Calculated properties

Task: estimate the GGA-PBEsol result for Mo$_2$C in No. 60 (ζ-Fe$_2$N-type structure (a < c < b), uniaxial tension along [001], other stresses relaxed) (remark: not checked against measurements; in r2SCAN an instability sets in before the peak).
Answer: engineering tensile strain at peak stress 22.5 %

Task: estimate the r²SCAN result for Ag in No. 225 (stretched along [111], otherwise unconstrained) (remark: not checked against measurements; in r2SCAN an instability sets in before the peak).
Answer: engineering tensile strain at peak stress 21.3 %

Task: estimate the r²SCAN result for Rh in No. 225 (stretched along [221], otherwise unconstrained) (remark: not checked against measurements; in r2SCAN an instability sets in before the peak).
Answer: engineering tensile strain at peak stress 10 %